Computed values

[MACE-MPA-0 (machine-learned potential)] (001) rock-salt YBi surface, t_film = 19.0 Å: γ_surf = 0.46 J/m2